DFT results

Hf5RhIr4 intermetallic (P4/mmm) by MACE-MPA-0 (machine-learned potential) => bulk modulus 164 GPa
Zr8V intermetallic (I4/mmm) by DFT-HSE06 (remark: not the ground state; doubtful) => volume 22.0 Å³/atom
Hf3Zr2MnGaSb2 (Amm2), spins ferromagnetic by vdW-DF (remark: doubtful: it includes the strain energy of another functional's geometry) => energy of formation -0.27 eV/atom
C5H5ClISb (P21/m) by r2SCAN+D3(BJ) => density 2.572 g/cm³, mean distance to the nearest neighbour 1.316 Å, lattice constant a 7.554 Å, lattice constant b 6.589 Å, lattice constant c 9.089 Å, β of the conventional cell 94.69 °